Task: estimate the r2SCAN result for CaZrRuO6 (P-31c, No. 163).
Answer: rms displacement along one axis at 0 K (Ca) 0.050 Å, rms displacement along one axis at 0 K (Zr) 0.045 Å, rms displacement along one axis at 0 K (Ru) 0.035 Å and rms displacement along one axis at 0 K (O) 0.059 Å

Q: What does r2SCAN give for YAl3N4 (Cm, No. 8)?
A: The rms displacement along one axis at 0 K (Y) is 0.035 Å, the rms displacement along one axis at 0 K (Al) is 0.044 Å and the rms displacement along one axis at 0 K (N) is 0.051 Å.

Task: estimate the r2SCAN result for rhombohedral PrZnPO.
Answer: rms displacement along one axis at 0 K (Pr) 0.032 Å, rms displacement along one axis at 0 K (Zn) 0.046 Å, rms displacement along one axis at 0 K (P) 0.048 Å and rms displacement along one axis at 0 K (O) 0.056 Å

Task: estimate the r2SCAN result for orthorhombic nickel germanide.
Answer: rms displacement along one axis at 0 K (Ni) 0.041 Å and rms displacement along one axis at 0 K (Ge) 0.039 Å

Q: What does r2SCAN+U give for RbMnF4 (P21/c, No. 14)?
A: The rms displacement along one axis at 0 K (Rb) is 0.053 Å, the rms displacement along one axis at 0 K (Mn) is 0.042 Å and the rms displacement along one axis at 0 K (F) is 0.069 Å.

Q: What does r2SCAN+U give for CoZrSbO6 (P42nm)?
A: The rms displacement along one axis at 0 K (Co) is 0.039 Å, the rms displacement along one axis at 0 K (Zr) is 0.034 Å, the rms displacement along one axis at 0 K (Sb) is 0.029 Å and the rms displacement along one axis at 0 K (O) is 0.054 Å.

Task: estimate the r2SCAN result for InTaS2 (P-6m2, No. 187).
Answer: rms displacement along one axis at 0 K (In) 0.053 Å, rms displacement along one axis at 0 K (Ta) 0.029 Å and rms displacement along one axis at 0 K (S) 0.045 Å

Task: estimate the r2SCAN result for BiGaCr2S6 (P21/m, No. 11).
Answer: rms displacement along one axis at 0 K (Bi) 0.038 Å, rms displacement along one axis at 0 K (Ga) 0.044 Å, rms displacement along one axis at 0 K (Cr) 0.042 Å and rms displacement along one axis at 0 K (S) 0.050 Å

Task: estimate the r2SCAN+rVV10 result for W3MoSe6S2 (P3m1, No. 156).
Answer: rms displacement along one axis at 0 K (W) 0.027 Å, rms displacement along one axis at 0 K (Mo) 0.031 Å, rms displacement along one axis at 0 K (Se) 0.036 Å and rms displacement along one axis at 0 K (S) 0.044 Å

Task: estimate the r2SCAN result for Ca2PbO4 (Pbam).
Answer: rms displacement along one axis at 0 K (Ca) 0.046 Å, rms displacement along one axis at 0 K (Pb) 0.028 Å and rms displacement along one axis at 0 K (O) 0.057 Å

Q: What does r2SCAN give for Sc9Ni5Ge8 (Immm, No. 71)?
A: The rms displacement along one axis at 0 K (Sc) is 0.046 Å, the rms displacement along one axis at 0 K (Ni) is 0.045 Å and the rms displacement along one axis at 0 K (Ge) is 0.040 Å.

Q: What does r2SCAN give for BaScS2F (P4/mmm)?
A: The rms displacement along one axis at 0 K (Ba) is 0.042 Å, the rms displacement along one axis at 0 K (Sc) is 0.044 Å, the rms displacement along one axis at 0 K (S) is 0.054 Å and the rms displacement along one axis at 0 K (F) is 0.070 Å.

Q: What does r2SCAN give for NaHSO4 (P21/c)?
A: The rms displacement along one axis at 0 K (Na) is 0.070 Å, the rms displacement along one axis at 0 K (H) is 0.132 Å, the rms displacement along one axis at 0 K (S) is 0.048 Å and the rms displacement along one axis at 0 K (O) is 0.069 Å.

Q: What does r2SCAN give for Cr3Si-type Nb3Pt?
A: The rms displacement along one axis at 0 K (Nb) is 0.037 Å and the rms displacement along one axis at 0 K (Pt) is 0.033 Å.

Task: estimate the r2SCAN result for Y2SiO5 (yttrium orthosilicate) (Pnma, No. 62).
Answer: rms displacement along one axis at 0 K (Y) 0.035 Å, rms displacement along one axis at 0 K (Si) 0.046 Å and rms displacement along one axis at 0 K (O) 0.054 Å

Task: estimate the r2SCAN result for alpha-PbO2-type GeO2 (Pbcn).
Answer: rms displacement along one axis at 0 K (Ge) 0.031 Å and rms displacement along one axis at 0 K (O) 0.048 Å